polar orthorhombic hafnium(IV) oxide (Pca2₁), La-F pair (La_{Hf}–F_{O}), charge +1, spin 1/2, on the O site with 3 Hf at a mean 2.10 Å, about C1 symmetry, nucleus: O with 3 Hf at 2.03 to 2.14 Å, 4.54 Å from the atom with the most spin
functional: DD-PBE0 on HSE06 geometries
remark: a lower, rearranged state exists; the electron may be partly the host's own
isotropic part of the ¹⁷O hyperfine tensor: -2.69 MHz
axial component of the ¹⁷O hyperfine tensor, (A∥ − A_iso)/2: -3.60 MHz
¹⁷O quadrupolar coupling constant CQ: 1.46 MHz
net spin within the atom's Voronoi cell: 0.020 electrons

N substituting for O near the a-HfO₂/a-InGaZn₄O₇ interface, 4.0 Å into the amorphous InGaZn4O7 from interface 2, at a site bonded to 1 Ga + 2 Zn, Fermi level at the VBM of amorphous InGaZn4O7, against N2 molecules and O2 molecules
functional: r2SCAN
remark: one site in one model; includes a wider rearrangement of the stack; not converged with the cell's size; an unsure charge correction; not checked against measurements
formation energy (q = +5): 0.14 eV

single Pd adatom on 4H-SiC(0001), with one H on each top Si atom
functional: HSE06//r2SCAN+rVV10
remark: the same calculation in r2SCAN+rVV10 missed its lab check on barriers
minimum activation energy for surface diffusion by hopping: 0.181 eV

metathesis reaction ScBr₃ + In(CH₃)₃ → Sc(CH₃)Br₂ + In(CH₃)₂Br in the gas phase
functional: collision-limit rate theory on ωB97M-V//ωB97X-D3(BJ)
remark: not checked against measurements; no saddle was found, and the real rate may be far lower; the pair may be trapped as a complex
log10 of an upper limit on the reaction probability per collision at 100 °C in the high-pressure limit: -4.1
log10 of an upper limit on the reaction probability per collision at 200 °C in the high-pressure limit: -3.1
log10 of an upper limit on the reaction probability per collision at 300 °C in the high-pressure limit: -2.4
log10 of an upper limit on the reaction probability per collision at 400 °C in the high-pressure limit: -1.9

As vacancy near the interface of Al₂O₃ on As-terminated In₀.₅Ga₀.₅As(001), d = 9.7 Å from interface 1 on the In₀.₅Ga₀.₅As side, upper In₀.₅Ga₀.₅As (001) face with As termination contacting Al₂O₃, 2×Ga + 2×In coordination
functional: HSE06
remark: one site in one model
net spin magnetic moment in charge state +3: 0.00 μ_B
nearest In–In spacing across the vacancy for q = +3: 4.99 Å

amorphous In-Ga-O with In:Ga = 1:2, In atom (with a share of the trapped electrons; neighbours O at 2.13, 2.16, 2.16 and 2.17 Å; nearest metal In at 3.06 Å; 2.77 Å from the defect) at interstitial H (charge -1; as a hydroxyl; nearest metals Ga at 2.4 Å, In at 2.8 Å, Ga at 2.9 Å, Ga at 3.1 Å and Ga at 3.4 Å)
functional: HSE06 on r2SCAN geometries
remark: such values missed their lab check, which had only other elements; a learned potential made the glass; metals trap two of the electrons, and in HSE06 such forms are almost never as stable as charge +1; the sign means little, as η is near 1
¹¹⁵In C_Q: 161 MHz
asymmetry parameter of the nuclear quadrupole interaction: 0.93

elementary step RhH(PF₃)₄* → RhH(PF₃)₃* + PF₃* over Rh(111) in the presence of 5.7 preadsorbed CO species per nm², A = 1.57 nm²
functional: harmonic transition-state theory on r2SCAN+rVV10//rev-vdW-DF2
remark: the same calculation in rev-vdW-DF2 missed its lab check on clean surfaces' barriers; any barrier to entering the layer is left out; the slab's lower magnetic state isn't used; may be too fast, as any rise to the separated fragments isn't counted
log10 of the probability of reaction per impinging gas molecule at 300 °C, provided the layer does not block it: 0.0

Al₀.₂₅Ga₀.₇₅N/GaN(0001) with the Al₀.₂₅Ga₀.₇₅N coherently strained to the substrate, Ga atom (bonded to 3 N at 1.86 to 1.87 Å; 2.4 Å from the defect's centre; 3.4 Å into the GaN from the interface at the Ga face (0001) of GaN) at an N vacancy (charge +3; 4.2 Å into the GaN from the interface at the Ga face (0001) of GaN) in a stack
functional: HSE06
remark: one small model of the interface; the alloy is an ordered stand-in
Ga IAO charge (ground state): 0.89 e

sapphire (aluminum(III) oxide), Ag at the Al position (Ag_{Al}), charge -1, spin 1/2, about C1 symmetry, nucleus: O with 3 Al at 1.80 to 1.92 Å and 1 Ag at 2.27 Å, 2.27 Å from the atom with the most spin
functional: DD-PBE0 on HSE06 geometries
isotropic part of the ¹⁷O hyperfine tensor: -18.4 MHz
axial component of the ¹⁷O hyperfine tensor, (A∥ − A_iso)/2: -8.92 MHz
¹⁷O quadrupolar coupling constant CQ: 2.36 MHz
net spin within the atom's Voronoi cell: 0.046 electrons

solid Re(C12H21N2)O3 (C12H21N2 has SMILES Cc1c(C(C)(C)C)n[n-]c1C(C)(C)C), molecular crystal, space group P21/c, 4 formula units per primitive cell
functional: rev-vdW-DF2
mean Re–O bond distance: 1.738 Å
mean Re–N bond distance: 2.079 Å
intermolecular d_min(C···H): 2.69 Å
intermolecular d_min(O···N): 2.98 Å
nearest H–H distance between neighbouring molecules: 2.25 Å
nearest Re–Re distance between neighbouring molecules: 3.94 Å

amorphous Ga-Zn-O with Ga:Zn = 5:1, Ga atom (bonded to 4 O at 1.83 to 1.91 Å), pristine, quenched model 3
functional: LAK on r2SCAN geometries
remark: such values missed their lab check; a learned potential made the glass
⁷¹Ga quadrupole coupling C_Q (eQV_zz/h): 20.4 MHz

3R-MoS2 (R3m), Bi on S's site, on the 3a site with 3 Mo neighbours at a mean 2.40 Å, with the pure elements as reservoirs
functional: HSE06
remark: not checked against measurements
formation energy ΔEf with the Fermi level at the center of the bandgap: 2.13 eV
ground-state defect charge for EF − EV = Eg/2: -1 e
defect formation energy of the -1 charge state for EF at the valence band edge: 2.78 eV

gaseous MgCp2(NH3), name: amminebis(cyclopentadienyl)magnesium
functional: binary-encounter-Bethe (BEB) theory on Hartree-Fock orbitals with an ωB97M-V threshold
remark: not checked against measurements
Maxwellian EII rate coefficient at kT_e = 2 eV: 2e-15 m³/s
Maxwellian EII rate coefficient at kT_e = 3 eV: 1.1e-14 m³/s
Maxwellian EII rate coefficient at kT_e = 5 eV: 5.2e-14 m³/s
Maxwellian EII rate coefficient at kT_e = 10 eV: 2.2e-13 m³/s

bare Au(111), ordered monolayer of the phosphonic acid C7H9O3P (R-PO(OH)2 → RPO3H* + ½ H2, R = benzyl), 4.58 molecules per nm², 2 per cell
functional: optB88-vdW on rev-vdW-DF2 geometries
remark: not checked against measurements; without the herringbone reconstruction
ΔE_rxn per molecule (vs uncoated surface + gas, negative if favourable): -1.02 eV

HfZrO4 (Pc), Ti on Hf's site next to Y on Hf's site, polar orthorhombic phase, Hf and Zr in alternate (001) planes, charge 0, spin 1/2, about C1 symmetry, nucleus: Zr with 7 O at 2.03 to 2.25 Å, 3.18 Å from the atom with the most spin
functional: DD-PBE0 on HSE06 geometries
remark: hardly checked against measurements for such a metal; a lower, rearranged state exists; the isotropic part lacks core polarization
⁹¹Zr anisotropic hyperfine coupling constant b (A∥ = a + 2b): -0.33 MHz

atomic H adsorbed on Al-terminated RuAl(100) precovered with 3.1 (Cp) per nm², A = 1.61 nm²
functional: rev-vdW-DF2
remark: this method missed its lab check on clean surfaces
H₂(g)-referenced formation energy: -0.30 eV

SiH₂Cl₂* dissociation to SiHCl₂* + H* on the Co/Si termination of CoSi(100), EtCp-precovered at 1.9 nm⁻², A = 1.56 nm²
functional: optB88-vdW//rev-vdW-DF2
remark: the same calculation in rev-vdW-DF2 missed its lab check on clean surfaces' barriers
reverse activation barrier from the separately adsorbed products: 0.00 eV
ETS relative to the gas-phase reactant: -1.51 eV

oxygen vacancy complexed with NH in the vicinity of the SiO₂/InGaZnO₄ interface (both amorphous, model 2), 1.3 Å from interface 2 on the amorphous InGaZnO₄ side
functional: r2SCAN
remark: one site in one model; the glass itself may hold the carrier; the passivant doesn't stay bonded at the defect; the defect moves or rebonds away from this site; includes a wider rearrangement of the stack; an unsure charge correction; the same calculation in HSE06 missed its lab check
defect level (+6/+5) above EV of a-InGaZnO₄: 0.67 eV
defect level (+5/0) above EV of a-InGaZnO₄: 1.12 eV

reaction SiCl₄* → SiCl₃* + Cl* on Ni-terminated δ-Ni₂Si(100) (axes b < a < c) precovered with 2.9 CH₂CHCH₂ per nm², A = 1.05 nm²
functional: harmonic transition-state theory on r2SCAN+rVV10//rev-vdW-DF2
remark: the same calculation in rev-vdW-DF2 missed its lab check on clean surfaces' barriers; the layer rearranges into a higher form than its reference, and a lower one may exist; may be too fast, as any rise to the separated fragments isn't counted
200 °C forward rate constant, log10(k/s⁻¹): 2.0
300 °C forward rate constant, log10(k/s⁻¹): 3.7
400 °C forward rate constant, log10(k/s⁻¹): 4.9
log10 of the probability of reaction per impinging gas molecule at 300 °C, provided the layer does not block it: -7.9

gaseous FeI(CO)4, name: tetracarbonyliodoiron
functional: binary-encounter-Bethe (BEB) theory on G0W0 levels//ωB97X-D3(BJ)
remark: not checked against measurements
10 eV total electron ionisation (EI) cross-section: 0.529 Å²
12 eV total electron ionisation (EI) cross-section: 1.72 Å²
15 eV total electron ionisation (EI) cross-section: 3.35 Å²
20 eV total electron ionisation (EI) cross-section: 6.61 Å²
30 eV total electron ionisation (EI) cross-section: 12.6 Å²
50 eV total electron ionisation (EI) cross-section: 18.1 Å²

amorphous In-Zn-O with In:Zn = 1:2, Zn atom (bonded to 4 O at 1.92 to 2.06 Å), pristine, quenched model 5
functional: r2SCAN with semicore states
remark: such values missed their lab check; a learned potential made the glass
⁶⁷Zn quadrupole coupling constant (C_Q): 22.7 MHz

the gas-phase dissociative electron attachment e⁻ + LaH(OEt)2 → LaH(OEt)⁻ + OEt
functional: CCSD(T)//ωB97X-D3(BJ)
remark: not checked against measurements; spin-contaminated; a structure keeps a stray imaginary mode
thermodynamic threshold (T = 0 K): 4.02 eV

hexagonal lanthanum sesquioxide (P3̄m1), vacancy-F pair (Vac_{O}–F_{O}), lowest formation energy configuration for each q
functional: r2SCAN
remark: the spin is unsure; not checked against measurements
(−/2−) level relative to the valence band maximum: 4.14 eV
dε(-1/-2)/dP, referenced to the VBM: 17 meV/GPa
pressure dependence of the (-1/-2) level depth below EC, d(EC − ET)/dP: -15 meV/GPa

cubic aluminium arsenide, Ge at the Al position (Ge_{Al}), total magnetic moment 0 μB for q = +1 and 1 μB for q = 0
functional: r2SCAN
remark: such energies were too low in their lab check
vertical emission energy for recombination of a conduction band electron with the defect in charge state +1: 0.05 eV
vertical photoionization energy for electron emission from charge state 0: 0.45 eV
photon energy of vertical emission on hole capture at charge 0, if radiative: 1.36 eV
vertical optical ionization energy, hole to the valence band, initial charge state +1: 1.76 eV

(101) face of α-cristobalite (SiO₂) bearing 4.9 single silanols (≡Si–OH) per square nanometre, reaction O-SiH(NMe2)2* + NH3 → O-Si(NH2)(NMe2)2* + H2 (co-reactant's ligand exchange; following O-H* + SiH(NMe2)3 → O-SiH(NMe2)2* + HNMe2; the grafted Si is bonded to one O of the surface), simulation cell of area 1.63 nm²
functional: r2SCAN+rVV10
remark: not checked against measurements; includes a rearrangement after desorption
volatile by-product desorption energy: -0.39 eV

zircon (ZrSiO₄), H-La pair (Hᵢ–La_{Zr}), charge +2, spin 1, about C1 symmetry, nucleus: O with 1 Si at 1.60 Å, 1 Zr at 2.17 Å and 1 La at 2.41 Å, 2.33 Å from the atom with the most spin
functional: HSE06
remark: the defect's images may have set the spin's place
isotropic part of the ¹⁷O hyperfine tensor: -5.87 MHz
axial component of the ¹⁷O hyperfine tensor, (A∥ − A_iso)/2: -16.0 MHz
¹⁷O quadrupolar coupling constant CQ: 4.49 MHz
nuclear quadrupole coupling asymmetry η: 0.25
net spin within the atom's Voronoi cell: 0.181 electrons
s-orbital spin population in the atom's PAW sphere: 0.003 electrons

cubic diindium trioxide, W-C pair (W_{In}–C_{O}), charge +3, on the In site with 6 O at 2.13 to 2.23 Å, atom: O with 1 C at 1.53 Å, 1 W at 2.01 Å and 1 In at 2.47 Å, 1.5 Å from the defect
functional: r2SCAN
O Bader charge q (ground state): -1.08 e
Δq_Bader(O) relative to the pristine bulk: 0.21 e

wurtzite gallium mononitride, H-O pair (Hᵢ–O_{N}), spin magnetic moments of 1 and 0 μB in charge states +1 and 0, respectively, metastable in charge state +1
functional: HISS + one-dimensional multiphonon theory with HSE06 coupling
remark: one charge is never the lowest (negative U); the pair isn't bound at some charges; other routes probably dominate; such values missed their lab check badly, and real capture can be far faster
electron capture cross-section σn at 300 K via direct multiphonon emission, defect charge q = +1 before capture: 1.1e-15 cm²

the second transition state in the aqueous cleavage of the Si-O bond of Si(CH3)(OH)2-OSiH3 (a cluster model of a low-k organosilicate) by water (helped by acetic acid), 3 further explicit waters, etchant at 1 mol/L, associative path; at this point: Si-O breaks and 2 H transfers
functional: ωB97M-V/SMD//B3LYP-D4
Wiberg bond order (WBO) of the silicon–oxygen bond to the leaving group: 0.38
IAO partial charge of the central Si: 1.79 e
IAO partial charge of the leaving oxygen atom: -0.90 e

H-terminated Ge(100)-(2×1) (one H per dimer atom), F atom (in HF, which has no bond to the surface; bonded to H; donating an H bond to F) of reacted F2 (split into HF (with H from the slab, with no bond to the surface) and F (on Ge)), surface concentration Γ = 0.78 nm⁻²
functional: r2SCAN on r2SCAN+rVV10 geometries
remark: other products may be lower
ground-state q_Bader(F): -0.83 e
final-state partial charge on F from Bader analysis, including the charge of the core hole: -0.04 e
adsorbate Bader electron gain in the core-hole state (overstates charge transfer): 0.11

Si–Si bond rupture by HF in an aqueous medium for silicon modeled as SiH₃-SiH₃, no further explicit waters, etchant at 1 mol/L, direct path with no adduct
functional: ωB97M-V/SMD//B3LYP-D4
remark: this method missed its lab check
Gibbs free energy barrier at 25 °C (largest rise from the reactants or any preceding minimum): 186.9 kJ/mol
log10(k_Eyring/s⁻¹) per bond at 25 °C with 1 mol/L etchant: -19.9
base-10 logarithm of the second-order rate constant per bond in L/(mol·s) from the Eyring equation at 25 °C and infinite dilution: -19.9

[FeBr(H₂O)₅]⁺ in aqueous solution, octahedron, 2S+1 = 5
functional: ωB97M-V/SMD//B3LYP-D4 with no outer waters
Fe charge in Knizia's intrinsic atomic orbital scheme: 1.38 e
IAO charge on the Br ligand: -0.78 e
average IAO charge per water ligand: 0.08 e
IAO charge on the most positive H: 0.432 e
Fe atomic spin density: 3.78